HSE06 gives AlSi31O64 (No. 5) a calculated band gap of 0.7 eV.

r2SCAN gives Cs3LaV2O8 (P-3m1) a volume of 20 Å³ per atom.

r2SCAN predicts that the (11-20) surface of LaMgNi8B2 (P6/mmm) (no spin) has a surface energy of 2.1 J/m².

r2SCAN+U predicts that the (130) surface of Pb2V3O9 (Cc) (remark: may be polar) has a surface energy of 0.7 J/m².